compound & symmetry & system & functional & result \\
\hline
Zr2TaSb & P4/mmm & - & r²SCAN & formation energy per atom -0.4 eV atom⁻¹ \\
HfBiTe & - & sheet, 2L, parallel orientation, Te eclipsing Te & r²SCAN+D3(BJ) & cell length a 3.744 angstrom; average nearest-neighbor distance ⟨dNN⟩ 2.905 angstrom; vertical distance between the top and bottom atoms 11.31 angstrom; interlayer separation d (center to center) 7.298 angstrom \\